First-principles data

CoNi2Pt3 in Cmmm by DFT-r2SCAN => electronic DOS at the Fermi energy 0.94 per eV per atom
Rb2Pt3CmS6 in Fmmm by r²SCAN+rVV10 => electronic DOS at the Fermi energy 0.17 per eV per atom
Nb3Fe in Pm-3n by DFT-r2SCAN => electronic DOS at the Fermi energy 0.77 per eV per atom
Ba5Mg4In in P4/mmm by DFT-r2SCAN => electronic DOS at the Fermi energy 0.77 per eV per atom